DFT-HSE06 gives Cd2BiBr (Pna21, no. 33) a computed direct band gap of 0.73 eV.

DFT-r2SCAN gives YGe3N5 (P212121, no. 19) a computed direct band gap of 3.03 eV.

DFT-HSE06 predicts that Ag2MgHfO4 (Pnnm, no. 58) has a computed direct band gap of 3.27 eV and a bandgap calculated with spin–orbit coupling (SOC) of 3.22 eV.

DFT-HSE06 gives scheelite-type YVO4 a computed direct band gap of 4.40 eV. Experimentally, YVO4 (I41/amd) has a band gap of 3.7 eV (host lattice of activated phosphor).

DFT-HSE06 gives MgCO3·5H2O (P1) a computed direct band gap of 6.53 eV.

DFT-HSE06 gives Ca4ScAsS4 (I4/mmm, no. 139) a computed direct band gap of 0.65 eV.

DFT-HSE06 gives BaNd2CuO5 (P4/mbm, no. 127) (remark: 4f levels left out) a computed direct band gap of 3.85 eV.

DFT-r2SCAN predicts that Ba2NiAlN3 (Cmcm, no. 63) has a computed direct band gap of 0.64 eV.

r²SCAN+rVV10 gives Y2NbS5 (P-1) a computed direct band gap of 0.43 eV.

DFT-HSE06 predicts that Cs4WS5 (P21/m, no. 11) has a computed direct band gap of 1.40 eV and a bandgap calculated with spin–orbit coupling (SOC) of 1.31 eV.

DFT-r2SCAN predicts that YCrMoN4 (Pmc21, no. 26) has a computed direct band gap of 0.65 eV.

DFT-r2SCAN predicts that Ge2TaO6 (C2/c) has a computed direct band gap of 2.52 eV.